DFT results

According to ωB97M-V/SMD//B3LYP-D4, Si-Sn bond breaking by F⁻(aq) in SiGeSn modeled as a SiF₃-SnH₃ cluster (extra explicit waters: 3, etchant: 1 M, mechanism: associative) (remark: this method missed its lab check) has an electronic energy of the first intermediate relative to the separated reactants (adduct) of -91.5 kJ/mol, an electronic energy of the second transition state relative to the separated reactants (Si-O forms) of -78.3 kJ/mol, an electronic energy of the second intermediate relative to the separated reactants (adduct) of -96.9 kJ/mol, an electronic energy of the third transition state relative to the separated reactants (Si-Sn breaks) of -85.8 kJ/mol, an electronic energy of the third intermediate relative to the separated reactants (with the bond broken and a new group on the center) of -90.7 kJ/mol and an electronic energy of the fourth transition state relative to the separated reactants (2 H transfers) of -71.1 kJ/mol.